DFT results

Formula; System; Method; Mean length of the C-Cu bonds to the surface [Å]; Mean length of the N-Cu bonds to the surface [Å]; Mean Bader charge of a molecule's largest adsorbed fragment [e]; Change in the cell's dipole moment from the uninhibited surface (positive if its positive end points outward) [e Å]
clean (111) surface of copper; full inhibitor layer of butyl(dimethylamino)dimethylsilane (bound by SiMe2(nBu)(NMe2) → SiC8H20N* + ½ H2), 1.48 nm² slab cell, inhibitor loading 1.3 molecules/nm²; r2SCAN+rVV10; 2.25; 2.27; -0.42; 1.24